{"compound": "fluorite ceria", "system": "Ce-site Ca", "method": "hybrid DFT (HSE06)", "remark": "r2SCAN misplaces the host's 4f levels; the host's gap may be too narrow", "transition level ε(2+/+) measured from the VBM [eV]": 0.39, "transition level ε(2+/+) measured down from the CBM [eV]": 3.24, "transition level ε(+/2-) measured from the VBM [eV]": 1.30, "transition level ε(+/2-) measured down from the CBM [eV]": 2.32}